First-principles data

Crystal & Space group & Case & Method & Remark & Result \\
\hline
rock-salt LiBr & Fm-3m & Te substituting for Br, 1 in 16 & MACE-MPA-0 (machine-learned potential) & - & substitution energy 3.08 eV \\
BiSb2ScTe6 & - & neutral Te vacancy (site 4 of 6) in a sheet, 20-atom cell & DFT-HSE06 & doubtful & ionization energy 4.77 eV \\